Calculated properties

| Compound | Space group | Case | Method | Remark | Result |
|---|---|---|---|---|---|
| rutile GeO2 | - | La_Ge | r²SCAN | - | unpaired electrons (charge 0) 1; unpaired electrons (charge -1) 0.0; local moment on the La atom (charge 0, in its PAW sphere) 0.08 μB |
| the reaction CH3OH* → CH3O* + H* on Ir(211) precovered with 12.8 F per nm² | - | 1.09 nm² cell | rev-vdW-DF2 | this method missed its lab check on clean surfaces' barriers; the barrier may be far too high, as the path may not begin at the reactant's lowest pose; any barrier to entering the layer is left out | energy of the transition state relative to the gas-phase reactant 0.18 eV |
| CoSi2 | Fm-3m, #225 | random distribution of Cu on the Co sublattice, Co-site fraction 36%, overall site fraction 12.1/100 | LDA on PBEsol geometries | - | density of states at the Fermi level 0.25 states/(eV atom) |
| α-Al2O3 | R-3c, #167 | C_O-Cu_i complex, charge +1, spin 1, about C1 symmetry, nucleus: Al with 5 O at 1.84 to 2.04 Å and 1 C at 2.02 Å, 2.02 Å from the atom with the most spin | r2SCAN on HSE06 geometries | - | quadrupole coupling eQVzz/h of ²⁷Al -9.00 MHz; net spin on the atom (in its Voronoi cell) 0.025 electrons |
| OH-terminated α-cristobalite SiO2(101) with 4.9 OH nm⁻² as single silanols | - | reaction O-H* + GeH4 → O-GeH3* + H2 (first ligand exchange), 1.63 nm² supercell | HSE06-D3(BJ)//r2SCAN+rVV10 with a ωB97M-V cluster correction | r2SCAN+rVV10 missed its lab check on barriers | activation barrier (from the adsorbed state) 2.15 eV; transition-state energy (relative to the separated reactants) 1.89 eV; reverse barrier (from the adsorbed products) 2.22 eV; overall barrier (largest rise from any state to a later one, desorption included) 2.15 eV |
| bare cubic TaN(100), distorted | - | surface Ta atom (bonded to 5 N, and to I of the adsorbate; 0.6 Å below the adsorbate-free surface's top heavy atom; one of 2 alike) beside intact adsorbed SiH2I2, coverage 0.65 per nm² | RPBE ΔSCF on r2SCAN+rVV10 geometries | its lab check passed, but had no case like this; the thin slab distorts; the surface is metastable, as it has a lower form; the slab is probably too thin, so it may be 0.4 eV off; its calibration, in a metal, may not carry over; at best metastable, as a reacted form is lower | core-level Ta 4f7/2 binding energy (from the Fermi level, calibrated to one measured line) 23.74 eV |
| gaseous ZnEt(NiPr2) | - | name: (diisopropylamido)(ethyl)zinc | G0W0@ωB97X-D3(BJ)//ωB97X-D3(BJ) | not checked against measurements | binding energy of occupied level 20 (counted from the highest, with levels of like energy grouped) 18.3 eV; binding energy of occupied level 21 (counted from the highest, with levels of like energy grouped) 19.3 eV; binding energy of occupied level 22 (counted from the highest, with levels of like energy grouped) 19.8 eV; binding energy of occupied level 23 (counted from the highest, with levels of like energy grouped) 22.2 eV; binding energy of occupied level 24 (counted from the highest, with levels of like energy grouped) 22.8 eV; binding energy of occupied level 25 (counted from the highest, with levels of like energy grouped) 23.6 eV |
| clean GaAs(110) surface | - | surface Ga atom (bonded to 3 As, and to C of the adsorbate; 0.1 Å below the adsorbate-free surface's top heavy atom) beside the adsorbed product of the step AlMe3 → AlMe2* + Me*, coverage 0.74 × 10¹⁴ cm⁻² | PBEsol ΔSCF on r2SCAN+rVV10 geometries | its lab check passed, but had no case like this; its calibration, in a metal, may not carry over; the product may have lower forms | core-level Ga 2p3/2 binding energy (from the vacuum level of the adsorbate-free surface, calibrated to one measured line) 1121.35 eV |
| gas-phase reaction Hf(iBu)(OMe)3 → Hf(OMe)3 + iBu | - | - | a collision-limit estimate on r2SCAN-D4//PBE0-D3(BJ) | not checked against measurements | log10 of an upper bound on the high-pressure rate constant in s⁻¹ (200 °C) -10.1; log10 of an upper bound on the high-pressure rate constant in s⁻¹ (300 °C) -4.6; log10 of an upper bound on the high-pressure rate constant in s⁻¹ (400 °C) -0.8 |
| Os | P63/mmc, #194 | unsupported (0001) film with a thickness of 0.65 nm, made, 3 atomic layers thick, top surface covered by an ordered oxygen overlayer at 7.7 atoms nm⁻², T = 300 K, current ∥ [11-20] | PBEsol on rescaled r2SCAN geometries | not checked against measurements | ballistic conductance per width (Fermi level shifted by -0.2 eV) 7.69 G₀/nm; ballistic conductance per width (Fermi level shifted by -0.1 eV) 7.71 G₀/nm; ballistic conductance per width (Fermi level shifted by +0.1 eV) 8.00 G₀/nm; ballistic conductance per width (Fermi level shifted by +0.2 eV) 7.15 G₀/nm |
| SiH2(NHtBu)2 adsorbed on GaN(0001), with OH on three in four of the top Ga atoms and H2O on the rest | - | coverage 0.95 per nm², intact | r2SCAN+rVV10 | the slab has an unscreened polarization field; the surface is metastable, as it has a lower form | shortest hydrogen bond (O-H···N, from the surface's H to the acceptor) 2.02 Å; largest change in Si-N bond length on adsorption 0.025 Å; largest change in C-N bond length on adsorption 0.020 Å; largest change in Si-H bond length on adsorption 0.011 Å |
| pristine AlN(10-10) | - | etch step *AlCl + Cl2(g) → *AlCl-Cl + Cl (on 1 Al), where Cl is shared with Al (Cl2 splitting its Cl-Cl bond; once the site has reacted with 1 Cl2), 0.93 nm² surface cell | r2SCAN+rVV10 | the saddle covers only a later part of the step; charges from the smooth valence density | total Bader charge of the atoms that came from the gas (at the transition state) -1.61 e |
| hexagonal La2O3 | P-3m1, #164 | Al_La-Ge_La complex, ground-state configuration in each charge state | HSE | not checked against measurements | change in formation energy at a hydrostatic volume change of -1.5% (charge -1, Fermi level at the valence band top) -99 meV; change in formation energy at a hydrostatic volume change of +1.5% (charge -1, Fermi level at the valence band top) 63 meV; change in formation energy at -2% biaxial strain in the (001) plane (charge -1, Fermi level at the valence band top) -830 meV; change in formation energy at +2% biaxial strain in the (001) plane (charge -1, Fermi level at the valence band top) 435 meV; change in formation energy at -1% strain under uniaxial stress along [100] in the most favourable orientation (charge -1, Fermi level at the valence band top) -102 meV; change in formation energy at +1% strain under uniaxial stress along [100] in the most favourable orientation (charge -1, Fermi level at the valence band top) 6 meV |
| amorphous In-Ga-Zn oxide (In:Ga:Zn = 3:1:2) | - | In atom (with a share of the trapped electrons; neighbours O at 2.10, 2.14, 2.21 and 2.22 Å; nearest metal Zn at 3.10 Å; 1.92 Å from the defect) at an O vacancy (charge 0; the missing O was bonded to 3 In; nearest metals In at 1.9 Å, In at 1.9 Å, In at 2.3 Å, Zn at 3.5 Å and Zn at 3.5 Å) | r²SCAN | a learned potential made the glass | gain of s electrons in the atom's sphere (relative to the same atom without the defect) 0.07 |
| clean monoclinic ZrO2(-111) surface | - | C atom (in C3H10NSi; bonded to 3 H and Si; one of 3 alike) of reacted SiMe3(NHSiMe3) (split into C3H9Si (on O) and C3H10NSi (on Zr)), coverage 0.75 × 10¹⁴ cm⁻² | PBEsol ΔSCF on r2SCAN+rVV10 geometries | not checked against measurements; other products may be lower | core-level C 1s binding-energy shift (relative to C bonded to 3 H and Si in gaseous SiMe3(NHSiMe3)) -0.49 eV |
| interstitial H near the interface of Al2O3 on cation-terminated In0.5Ga0.5As(001) | - | 0.6 Å into the amorphous Al2O3 from interface 1, the upper cation-terminated (001) face of In0.5Ga0.5As against Al2O3, bonded to 1 O at charge +1, bonded to 1 O at charge -1 | HSE | one site in one model; the H stays a proton, with its electrons on the stack's own atoms; this method missed its lab check | isotropic In-115 hyperfine coupling of the atom with the most spin (charge state 0) 7798.8 MHz |